DFT results

* α-Al2O3 [R-3c], N on O's site next to Zn on Al's site, charge +1, spin 1/2, about C1 symmetry, nucleus: O with 1 N at 1.42 Å, 1 Zn at 1.97 Å and 2 Al at 1.99 to 2.16 Å, 1.42 Å from the atom with the most spin: r2SCAN on HSE06 geometries (remark: this charge is never the stable one; in a test radical the isotropic part was over 25% off the all-electron value) ¹⁷O isotropic hyperfine coupling constant -23.5 MHz, axial component of the ¹⁷O hyperfine tensor, (A∥ − A_iso)/2 -22.4 MHz
* monoclinic hafnium dioxide [P2₁/c, monoclinic], (Nb(Hf)–Lu(Hf)) defect complex, charge +1, spin 1/2, about C1 symmetry, nucleus: O with 1 Nb at 1.89 Å, 1 Hf at 2.21 Å and 1 Lu at 2.21 Å, 2.85 Å from the atom with the most spin: DFT-HSE06 ¹⁷O isotropic hyperfine coupling constant -5.13 MHz, axial component of the ¹⁷O hyperfine tensor, (A∥ − A_iso)/2 -4.17 MHz, ¹⁷O C_Q -0.88 MHz, EFG asymmetry (V_xx − V_yy)/V_zz 0.89, spin density integrated over the atom's Voronoi cell 0.022 electrons, site-projected net spin of s character (PAW sphere) 0.001 electrons